Simulation summary

Formula  Space group  System  Theory  Remark  Result
amorphous TiO<sub>2</sub> with 4.1 OH/nm²  -  reaction O-[C3H9Si]* + Ti(NMe2)4 → O-Ti(NMe2)3* + [C3H9Si]NMe2 (Ti(NMe2)4 = tetrakis(dimethylamido)titanium) at a full inhibitor layer of (dimethylamino)trimethylsilane (bound by SiMe3(NMe2) + H* → SiC3H9* + C2H7N; 3.4 per nm²), A = 1.46 nm² per cell  r2SCAN+rVV10  an unconfirmed saddle; one patch of a glass that a learned potential made  q<sub>B</sub>(reacting O, TS) from Bader charge analysis -1.32 e; q<sub>B</sub>(reacting Si, TS) from Bader charge analysis 3.01 e; q<sub>B</sub>(reacting Ti, TS) from Bader charge analysis 2.06 e; q<sub>B</sub>(reacting N, TS) from Bader charge analysis -1.32 e
Ir(acac)3(ads) on Ir(211)  -  acac: acetylacetonate  optB88-vdW//rev-vdW-DF2  the same calculation in rev-vdW-DF2 missed its lab check  adsorption energy E<sub>ads</sub> (negative = bound) -3.32 eV; energy of formation from Ir(s), CH<sub>4</sub>(g), H<sub>2</sub>O(g) and H<sub>2</sub>(g) 13.35 eV
zinc-blende GaP  F-43m  vacancy of Ga next to a vacancy of P, charge -1, spin 1/2, about Cs symmetry  r2SCAN on HSE06 geometries  this charge is never the stable one  net spin magnetization summed over all Ga sites 0.73 electrons; net spin magnetization summed over all P sites 0.27 electrons
gas-phase reaction Al(CH3)3 + B(OH)(OSiH3)2 → Al(OB(OSiH3)2)(CH3)2 + CH4  -  second reactant: a molecular model of boron's hydroxyl; surface modeled: silica  transition-state theory with Eckart tunneling on r2SCAN-D4//ωB97X-D3(BJ)  not checked against measurements; overstated, as the saddle lies below the reactants  log10 k at 100 °C (high-pressure limit, k in cm³ molecule⁻¹ s⁻¹) -11.5; log10 k at 200 °C (high-pressure limit, k in cm³ molecule⁻¹ s⁻¹) -12.2; log10 k at 300 °C (high-pressure limit, k in cm³ molecule⁻¹ s⁻¹) -12.7; log10 k at 400 °C (high-pressure limit, k in cm³ molecule⁻¹ s⁻¹) -13.0
hydrolytic cleavage of the Ge-Ge bond of Ge(GeH<sub>3</sub>)F<sub>2</sub>-GeH<sub>3</sub> in liquid water (cluster model for Ge)  -  direct pathway with no adduct intermediate, in pure water, 3 extra water molecules treated explicitly  LC-ωPBE-D3(BJ)/SMD//B3LYP-D4  this method missed its lab check  Gibbs free energy of the reactant complex relative to the separated reactants at 25 °C 25.6 kJ mol⁻¹; Gibbs free energy of TS1 (Ge–O formation, Ge–Ge cleavage and H transfer) relative to the separated reactants at 25 °C 158.7 kJ mol⁻¹; free energy at 25 °C of the bond-cleaved intermediate with a new group on the centre, relative to the isolated reactants 144.9 kJ mol⁻¹; relative free energy of the product complex (PC) at 25 °C, with the sum of the isolated reactants set to zero 5.9 kJ mol⁻¹
one F atom replacing one O atom in amorphous In-Ga oxide (In:Ga atomic ratio 1:2)  -  at the oxygen site bound to gallium at 1.81 and 1.86 Å and to indium at 2.06 Å before defect formation  HISS  a learned potential made the glass; not checked against measurements; one site in one model  energy change on filling the oxygen vacancy from ½F<sub>2</sub> (charge 0 before and +1 after, Fermi level at the conduction band edge, negative if favourable) -3.67 eV; energy change on filling the oxygen vacancy from ½F<sub>2</sub> (charge +2 before and +1 after, Fermi level at the conduction band edge, negative if favourable) -5.55 eV
tetragonal (P42/nmc) HfO2 with Zr on 50% of the cation sites, with the dopants filling adjacent cation planes in turn, normal to the polar phase's c axis  -  stress-free, Hf16Zr16O64 cell  DFT (r2SCAN)  -  shortest edge length of the pseudo-cubic unit cell 5.075 Å; b<sub>pc</sub> (a<sub>pc</sub> ≤ b<sub>pc</sub> ≤ c<sub>pc</sub>) 5.075 Å; pseudocubic long-axis length 5.213 Å
columnar-ordered La-substituted wurtzite AlN (La on 16.7% of cation sites, filled columns parallel to the c axis)  -  Al<sub>40</sub>La<sub>8</sub>N<sub>48</sub> periodic cell, no epitaxial constraint, relaxed lattice, free of domain walls  DFT (PBEsol)  the same calculation in r2SCAN+rVV10 missed its lab check  piezoelectric modulus d<sub>33</sub> 4.3 pm/V; piezoelectric modulus d<sub>31</sub> -2.4 pm/V; piezoelectric modulus d<sub>15</sub> -7.5 pm/V; d<sub>33,f</sub> with in-plane substrate clamping, along c 3.00 pm/V
Mo((CH3)3CN)2(N(CH3)2)2 adsorbed on Mo(110) precovered with 24.0 B per nm²  -  in-plane cell area 1.75 nm²  r2SCAN+rVV10//rev-vdW-DF2  the same calculation in rev-vdW-DF2 missed its lab check on clean surfaces; the search may have missed a lower arrangement of the layer  adsorption energy E<sub>ads</sub> (negative = bound) -4.10 eV
N segregant at the Ta-terminated Cu(111)/WC-type TaN(0001) coincidence interface  -  area per solute 0.66 nm², supercell with 4:3 surface cells, rotation angle 30°, in-plane strains in TaN of -0.6% and -0.6%  DFT (PBEsol)  the same calculation in r2SCAN missed its lab check; an idealized interface, with no sites tried inside the TaN; the conductor would break within itself first  Rice-Wang change in work of separation per solute atom, solute on the TaN fracture surface (negative if embrittling) -1.91 eV
polar orthorhombic HfO<sub>2</sub> with Si substituting for 6.25% of the cations  -  at zero stress, single quasirandom Hf<sub>30</sub>Si<sub>2</sub>O<sub>64</sub> supercell without domain walls, tensor axes: 1 long axis, 3 along P (P = 0 in fluorite)  r2SCAN+rVV10  not checked against measurements  d<sub>33,f</sub> with in-plane substrate clamping, along c -4.95 pm/V
α-cristobalite SiO<sub>2</sub>(101) with 4.9 ≡Si-OH per nm² (one OH per surface Si bearing it)  -  etch step H(g) → H (on its neighbour O), with none of the surface's bonds parted (the first reaction of H• near the Si-O back bond of (*O)2(*S)SiF; S in place of one of the site's O neighbours), surface area of 1.63 nm² per cell  r2SCAN+rVV10  -  Bader charge of the reacting O atom in the activated complex -1.56 e; Bader charge of the reacting H atom in the activated complex 0.27 e